First-principles data

[RPBE] regular Si-O bond near the interface of HfO2/SiO2 on Si0.75Ge0.25(001) strained to Si, 0.5 Å into the amorphous SiO2 from interface 1, the upper (001) face of Si0.75Ge0.25 against SiO2, total charge 0, reaction: Si-O + NH3 → Si-NH2 + H-O (remark: one path at one site in one model; the products have a lower arrangement; not checked against measurements): EFS − E(site⁰) − E(NH3, gas) = 1.87 eV